Task: estimate the r2SCAN+rVV10 result for IrSb2C3O3F13 in P-1.
Answer: rigidity modulus 7 GPa and Young's modulus 17 GPa

Task: estimate the r2SCAN result for spinel Co3S4.
Answer: rigidity modulus 65 GPa and Young's modulus 162 GPa

Q: What does r2SCAN+rVV10 give for ilmenite-type ZnTiO3 in No. 148?
A: The rigidity modulus is 66 GPa and the Young's modulus is 179 GPa.

Q: What does r2SCAN+rVV10 give for monoclinic CuSn3Ge8Te12 in No. 8?
A: The rigidity modulus is 19 GPa and the Young's modulus is 48 GPa.

Q: What does r2SCAN+rVV10 give for rhombohedral Ag2Pt3IrSe8 in No. 166?
A: The rigidity modulus is 23 GPa and the Young's modulus is 64 GPa.

Q: What does r2SCAN give for monoclinic MgAlSiN3 in No. 9?
A: The rigidity modulus is 116 GPa and the Young's modulus is 290 GPa.

Task: estimate the r2SCAN result for rhombohedral AuSc7In8F48 in No. 148.
Answer: rigidity modulus 23 GPa and Young's modulus 45 GPa

Q: What does r2SCAN+rVV10 give for triclinic Cu4In3AlSe8 in No. 1?
A: The rigidity modulus is 25 GPa and the Young's modulus is 66 GPa.

Q: What does r2SCAN+rVV10 give for In2SbS in P4/mmm?
A: The rigidity modulus is 34 GPa and the Young's modulus is 88 GPa.

Task: estimate the r2SCAN result for orthorhombic ZrNiIr in No. 74.
Answer: rigidity modulus 97 GPa and Young's modulus 254 GPa

Q: What does r2SCAN+rVV10 give for triclinic Te2O3F2 in No. 2?
A: The rigidity modulus is 25 GPa and the Young's modulus is 60 GPa.

Task: estimate the r2SCAN result for tetragonal Nb2In in No. 139.
Answer: rigidity modulus 72 GPa and Young's modulus 184 GPa